Simulation summary

[r2SCAN meta-GGA] Mg4HgSeTe4 (Imm2): conduction-band effective mass = 0.22 m_0
[r2SCAN meta-GGA] LiMnBr4 (I-4): conduction-band effective mass = 2.08 m_0
[AK13] LiCaScF6 (P-6) (remark: doubtful): conduction-band effective mass = 6.25 m_0
[HSE06 hybrid DFT] Ca3BeN2O (P4/mmm): conduction-band effective mass = 0.37 m_0
[optPBE-vdW] Be2Hg2SeS3 (Pm): conduction-band effective mass = 0.16 m_0
[rSCAN] Cs2AuI (Fm-3m): conduction-band effective mass = 0.39 m_0
[r2SCAN-L] MgGeP2O8 (C2/m): conduction-band effective mass = 0.60 m_0
[r2SCAN meta-GGA] Al3InPAsSb2 (Amm2): conduction-band effective mass = 0.18 m_0
[r2SCAN+D3(BJ)] CaZn2TeO6 (R3): conduction-band effective mass = 0.34 m_0
[r2SCAN+D4] Al8Sb5As3 (R3): conduction-band effective mass = 0.06 m_0
[r2SCAN+D3(BJ)] SnPt2S6 (C2/m): conduction-band effective mass = 0.62 m_0
[DFT (PBEsol)] CsPbO6I (P312): conduction-band effective mass = 0.52 m_0
[DFT (PBEsol)] Ga4AlSb5 (Imm2) (remark: doubtful: the gap is so narrow that the bands may be inverted): conduction-band effective mass = 0.02 m_0
[HSE06+D3(BJ)] WMoS2Se2 (P-6m2): conduction-band effective mass = 0.43 m_0
[DFT (PBEsol)] ZrSi2C3 (Imm2) (remark: doubtful: the gap is so narrow that the bands may be inverted): conduction-band effective mass = 0.32 m_0
[r2SCAN meta-GGA] Be2CuAlS4 (I-42m): conduction-band effective mass = 0.43 m_0
[HLE17] Pb2Sn2ZnTe5 (P3m1): conduction-band effective mass = 0.25 m_0
[SOGGA11] strontium nitride fluoride (Sr2NF) (Fd-3m): conduction-band effective mass = 0.78 m_0
[HSE06 hybrid DFT] Pb5S4Te (I-4m2): conduction-band effective mass = 0.70 m_0
[r2SCAN meta-GGA] BaAs (P-62m): conduction-band effective mass = 0.28 m_0
[SCAN+rVV10] Cu2CdGeS2Se2 (Fmm2): conduction-band effective mass = 0.08 m_0
[r2SCAN+D3(BJ)] Mg2AlNO2 (Cmc2_1): conduction-band effective mass = 0.33 m_0
[r2SCAN meta-GGA] Rb2InH5 (I4mm): conduction-band effective mass = 0.71 m_0
[TASK] AcGaF6 (R-3m): conduction-band effective mass = 0.57 m_0
[mTASK] Cd4SSe2Te (P3m1): conduction-band effective mass = 0.17 m_0
[DFT (PBEsol)] IrInS (Pmn2_1) (remark: doubtful): conduction-band effective mass = 0.66 m_0
[DFT-LDA] CdBiSbF8 (Cm): conduction-band effective mass = 1.18 m_0
[r2SCAN meta-GGA] Ga4Al2As5P (Cm): conduction-band effective mass = 0.18 m_0
[AK13] Ag2NaIrH6 (Fm-3m) (remark: doubtful): conduction-band effective mass = 1.06 m_0
[r2SCAN meta-GGA] Ba2Al3InSe4Te4 (Pm): conduction-band effective mass = 0.49 m_0
[rev-vdW-DF2] La3LuSe4F4 (Imm2): conduction-band effective mass = 2.23 m_0
[vdW-DF] SrCa3S4 (P4/mmm) (remark: doubtful): conduction-band effective mass = 0.45 m_0